Calculated properties

TaNbW2Co8 (P3m1), Vac(W)^{0} (next to 12 Co, 1 Nb and 3 Ta), 36 atoms per supercell
functional: r2SCAN meta-GGA
D(E) averaged from about 0.4 eV below to about 0.4 eV above EF: 1.025 states/eV per atom
spin polarization near the Fermi level: -31.15 %
M_tot per cell: 39.23 μ_B
maximum local spin moment: 1.706 μ_B

Y2SbTe (R-3m), Te(Sb)^{0}, 28 atoms per supercell
functional: DFT (PBEsol)
D(E) averaged from about 0.4 eV below to about 0.4 eV above EF: 0.404 states/eV per atom

B7N5P2 (R3m), Si(P) (site 2 of 2), 25% Si-doped
functional: HSE06 hybrid DFT
remark: doubtful: the cell isn't fully relaxed
D(E) averaged from about 0.4 eV below to about 0.4 eV above EF: 0.054 states/eV per atom

ordered In0.75Ga0.25Sb (C2), Vac(In)^{0} (site 2 of 2), 24 atoms per supercell
functional: HSE06 hybrid DFT
D(E) averaged from about 0.4 eV below to about 0.4 eV above EF: 0.370 states/eV per atom

CaCo4P2 (P42/mnm), Zr(Ca), 1 of 4 replaced
functional: TM
D(E) averaged from about 0.4 eV below to about 0.4 eV above EF: 0.966 states/eV per atom

Ba2Ti5O9 (P4/mmm), Sr(Ba), 1 of 4 replaced
functional: HSE06 hybrid DFT
D(E) averaged from about 0.4 eV below to about 0.4 eV above EF: 0.236 states/eV per atom

NbW2MoSe8 (Cm)
functional: HSEsol
D(E) averaged from about 0.4 eV below to about 0.4 eV above EF: 0.200 states/eV per atom

ZrNb3Fe8 (R3m)
functional: GAM
D(E) averaged from about 0.4 eV below to about 0.4 eV above EF: 0.989 states/eV per atom
spin polarization near the Fermi level: 24.20 %
maximum local spin moment: 2.502 μ_B